{"compound": "C", "space_group": "Fd-3m", "system": "O on C's site next to O on C's site, charge -1, Cs but nearly C2h symmetry, atom: the defect's O with the shorter distance to its nearest C, with 2 C as neighbours", "method": "r²SCAN", "bond angle C-O-C [degrees]": 128}